DFT results

At the DD-PBE0 on HSE06 geometries level, V(Ti)–V(O) in tetragonal strontium titanate (charge -1, spin 1/2, on the O site with 4 Sr and 2 Ti at a mean 2.49 Å, about C1 symmetry, nucleus: Sr with 12 O at 2.64 to 3.02 Å, 3.02 Å from the atom with the most spin) (remark: this charge is never the stable one; some of the distortion may be the host's own) shows an electric quadrupole coupling constant of strontium-87 of 25.7 MHz and an atomic spin population (Voronoi partitioning) of 0.000 electrons.